1. Sc3Pd2Zn, (110) film, about 9 Å thick: BEEF-vdW work function φ 3.74 eV
2. MnRh₅In₄ in P4/mmm, no. 123, (1 1 0)-oriented surface, 8.9 Å thick: HSE work function φ 4.51 eV
3. Zr₂NbSe₆, 2D form: HSEsol work function φ 5.20 eV
4. Sr₂PdCuAs₄, film, in (110) orientation,, roughly 8 angstroms thick, using the ordered phase's crystallographic axes: HSE work function φ 3.83 eV